{"compound": "methylated amorphous SiO2 with 2.8 Si-CH3/nm² and 1.4 OH/nm² (model of SiOCH)", "system": "bis(2,4-dimethylpentadienyl)ruthenium adsorbed on a full inhibitor layer of bis(dimethylamino)dimethylsilane (bound by SiMe2(NMe2)2 + H* → SiC4H12N* + C2H7N; 0.7 per nm²), 1.45 nm² periodic slab, gas held at 10 Pa", "method": "transition-state theory on HSE06-D3(BJ)//r2SCAN+rVV10", "remark": "not checked against measurements; one patch of a glass that a learned potential made; the slab may have a lower form; with estimated vibrations", "base-10 logarithm of the equilibrium fractional coverage of the intact adsorbate at 250 °C, without reactions": -8.1}